{"formula": "Zn2SiO4", "sg": "I-42d", "case": "Be substituting for Si, 1 in 6", "xc": "r2SCAN", "substitution energy [eV]": 5.96}
{"formula": "Mg₂CuTeO₆", "sg": "P1, #1", "xc": "TASK", "largest spin moment on one atom [μB]": 0.684}
{"formula": "Ni₃Al₂ZnGa", "sg": "C2/m, #12", "xc": "r2SCAN", "calculated band gap [eV]": 0.00}
{"formula": "IrSbS", "sg": "Pca21", "case": "(010) surface, 12.0 Å film", "xc": "PBEsol", "electron affinity [eV]": 4.60}
{"formula": "CoCuAl₃", "sg": "R3m, #160", "xc": "EAM (force field)", "elastic constant C44 [GPa]": 33.73, "Poisson's ratio (Hill average)": 0.322, "longitudinal speed of sound in a polycrystal [km/s]": 5.308, "transverse speed of sound in a polycrystal [km/s]": 2.721, "elastic Debye temperature [K]": 371.3}
{"formula": "TiIrSi", "sg": "Pnma, #62", "case": "neutral vacancy on the Ti sublattice (VTi), 24 atoms/cell", "xc": "v2-sregTM", "remark": "doubtful: the average over energy may be far from the value at the Fermi level itself, and can even change the other way", "density of states within about 0.4 eV of the Fermi level [states/eV per atom]": 0.601}
{"formula": "Hf₄MnFe₃", "sg": "P4/mmm, #123", "xc": "LDA", "calculated band gap [eV]": 0.00}
{"formula": "RbMn₅S₈", "sg": "C2/m, #12", "xc": "HSE06", "net magnetic moment [μB/atom]": 1.43}
{"formula": "InGa₅PAs₅", "sg": "P1, #1", "xc": "SevenNet-0 (machine-learned potential)", "shear modulus (Hill average) [GPa]": 25.52, "Young's modulus (Hill average) [GPa]": 66.80, "highest zone-centre vibration of the computed cell [cm⁻¹]": 313.3, "energy of mixing from Ga6PAs5 and In6PAs5 in the Cm structure [meV/atom]": 10.41, "Poisson's ratio (Hill average)": 0.309, "Vickers hardness (empirical estimate) [GPa]": 3.853}
{"formula": "Nb₆MnRh", "sg": "Pm3̄, #200", "case": "neutral vacancy on the Rh sublattice (VRh), vs. pure elements, 32 atoms/cell", "xc": "r2SCAN+rVV10", "formation energy [eV]": 5.02}
{"formula": "Ba₂LaTaO₆", "sg": "R3̄, #148", "xc": "HSE06", "calculated widest gap near the Fermi level [eV]": 5.164, "calculated gap between filled and empty levels [eV]": 5.164}
{"formula": "VPd", "sg": "Pnma", "xc": "r2SCAN", "calculated band gap [eV]": 0.00}
{"formula": "Pd₃Ni", "sg": "I4/mmm, #139", "xc": "PBEsol", "elastic constant C12 [GPa]": 185.0, "elastic constant C13 [GPa]": 175.0, "elastic constant C33 [GPa]": 267.0, "elastic constant C44 [GPa]": 96.85, "largest spin moment on one atom [μB]": 0.897, "Poisson's ratio (Hill average)": 0.351}
{"formula": "4H-ZnS", "sg": "P6₃mc, #186", "case": "S-site Ge (GeS) (site 1 of 2), 1 out of 16", "xc": "r2SCAN+D3(BJ)-ATM", "substitution energy [eV]": 4.61}
{"formula": "Y₂Pd₅Cu₅", "sg": "Pmmm, #47", "case": "Pd-site Ni (NiPd) (next to 4 Cu, 5 Pd and 3 Y), 1 out of 10", "xc": "r2SCAN+rVV10", "density of states within about 0.4 eV of the Fermi level [states/eV per atom]": 0.333}
{"formula": "Pd₂B", "sg": "Pnnm, #58", "case": "Pd-site Cu (CuPd), 1 out of 16", "xc": "r2SCAN", "density of states within about 0.4 eV of the Fermi level [states/eV per atom]": 0.252}
{"formula": "V5Cu", "sg": "Cmmm", "case": "(010) surface, 6.0 Å film", "xc": "HISS", "density of states within about 0.2 eV of the Fermi level [states/eV per atom]": 1.113}
{"formula": "Ca₉In₄N", "sg": "P1̄, #2", "xc": "r2SCAN+SOC", "density of states within about 0.4 eV of the Fermi level [states/eV per atom]": 0.634}
{"formula": "LaRhAl₂", "sg": "Cmcm, #63", "xc": "PBEsol", "bulk modulus [GPa]": 84}
{"formula": "CdZn2S2Te", "sg": "P3m1", "case": "neutral S vacancy (next to 1 Cd and 3 Zn), 24-atom cell, from the pure elements", "xc": "PET-OMAD-S+D3(BJ) (machine-learned potential)", "formation energy [eV]": 3.41}
{"formula": "ZrRhAs", "sg": "F4̄3m, #216", "case": "neutral vacancy on the As sublattice (VAs), vs. pure elements, 24 atoms/cell", "xc": "r2SCAN", "formation energy [eV]": 4.89}
{"formula": "ZrU₃S₄Se₄", "sg": "Pm, #6", "xc": "HSE12s", "largest spin moment on one atom [μB]": 1.881}
{"formula": "TaNb3P4", "sg": "P1", "case": "neutral P vacancy (site 4 of 5), 32-atom cell, from the pure elements", "xc": "PET-MAD-S 1.6 (machine-learned potential)", "formation energy [eV]": 3.89}
{"formula": "Ru2Co3Al5", "sg": "P4/mmm", "case": "(110) surface, 8.2 Å film", "xc": "HSEsol", "calculated band gap [eV]": 0.00}
{"formula": "Ca2Mg3Au2Ga", "sg": "Cm", "case": "(010) surface, 4.4 Å film", "xc": "HSE06", "calculated band gap [eV]": 0.00}
{"formula": "HgGeSe", "sg": "P21/m", "case": "(010) surface, 7.9 Å film", "xc": "LDA", "ionization energy [eV]": 4.79}
{"formula": "CaNi₂In₂", "sg": "I4/mmm, #139", "case": "(100) facet, d_slab = 4.3 Å", "xc": "HISS", "remark": "doubtful: it includes the strain energy of another functional's geometry", "surface energy [J/m2]": 0.98}
{"formula": "Zr₃TaSe₇Te", "sg": "Cm, #8", "case": "neutral Zr interstitial (Zrᵢ), 36 atoms/cell", "xc": "BEEF-vdW", "density of states within about 0.4 eV of the Fermi level [states/eV per atom]": 0.358}
{"formula": "hexagonal PdTe", "case": "(101̄0) facet, d_slab = 3.6 Å", "xc": "HSE06", "work function [eV]": 4.91}
{"formula": "BaCrS₂", "sg": "P4/nmm, #129", "xc": "r2SCAN+rVV10", "calculated widest gap near the Fermi level [eV]": 0.408, "calculated gap between filled and empty levels [eV]": 0.408}
{"formula": "D019 Co₃Pt", "sg": "P6₃/mmc, #194", "xc": "HSE06", "density of states within about 0.2 eV of the Fermi level [states/eV per atom]": 0.343, "spin polarisation near the Fermi level [%]": -50.62, "largest spin moment on one atom [μB]": 2.168}
{"formula": "Y₃Au₂Ag₃", "sg": "P6̄2m, #189", "case": "(101̄0) facet, d_slab = 19.1 Å", "xc": "WC", "remark": "doubtful: it includes the strain energy of another functional's geometry", "surface energy [J/m2]": 1.65}